First-principles data

hexagonal intermetallic HfFePd6 in P6_3/mmc, #194, Au_Pd (site 2 of 2), 1/24 substitution / r2SCAN / density of states within about 0.4 eV of the Fermi level: 0.441 states/eV per atom / spin polarisation near the Fermi level: -28.62 % / net spin moment of the cell: 17.01 μB / largest spin moment on one atom: 3.671 μB
trigonal intermetallic Ni3Cu5In4 in P-3m1, #164 / PET-OMat-S (machine-learned potential) / volume: 14.6 Å³ per atom
LiSn3BiTe5 in R3m, (11-20) surface, 8.8 Å film / LAK / electron affinity: 3.76 eV
tetragonal intermetallic RuCoNiAl in I-4m2, #119 / HSE06 / calculated band gap: 0.00 eV
monoclinic ordered HfS1.5Se0.5 in P2_1/m, #11 / rVV10 / volume: 23.6 Å³ per atom
monoclinic Al2 As1 Ga1 In3 P5 in Cm, #8 / LDA (remark: doubtful: it includes the strain energy of another functional's geometry) / energy of mixing from In3GaAl2As6 and In3GaAl2P6 in the Cm structure: 7.311 meV/atom
Sn3PtS7Se in Cm, Sb substituting for Sn (next to 6 S), 1 in 6 / LDA (remark: doubtful: it includes the strain energy of another functional's geometry) / substitution energy: 1.07 eV
orthorhombic intermetallic Mn2V2Cr3Ru in Pmmm, #47 / AM05 (remark: doubtful) / density of states within about 0.4 eV of the Fermi level: 0.959 states/eV per atom / spin polarisation near the Fermi level: 27.66 % / largest spin moment on one atom: 2.219 μB
YScIr in Pnma, (010) surface, 12.7 Å film / HSE06 (remark: doubtful: it includes the strain energy of another functional's geometry) / surface energy: 1.25 J/m²
hexagonal Sc5Te3 (scandium telluride) in P6_3/mcm, #193 / PBEsol / energy of formation: -0.92 eV per atom
MgZrNb2O8 in P2, neutral Nb vacancy (site 2 of 2), 48-atom cell / PBEsol / calculated gap between filled and empty levels: 0.243 eV
cubic CaIrP (calcium iridium phosphide) in P2_13, #198, (001) surface, 6.1 Å thin film / PBEsol / work function: 3.66 eV
monoclinic Rh4Sn3As (rhodium tin arsenide) in Pm, #6, Ni_Rh (next to 1 As, 2 Rh and 5 Sn), 1/16 substitution / PBEsol / substitution energy: 0.37 eV
Fe3Co5Ni2 in Cm / PBEsol / mean distance from Fe to its 12 nearest neighbours: 2.474 Å
intermetallic CuInSn, slab model of the (101) surface, approximately 11 Å thick, {111} in cubic notation / PBEsol / lattice constant a: 4.453 Å / lattice constant b: 7.767 Å / mean distance to the nearest neighbour: 2.705 Å / height between the outermost atoms: 9.271 Å
CsCl-type OsAl, (110) surface, 10.6 Å thin film / PBEsol / work function: 5.01 eV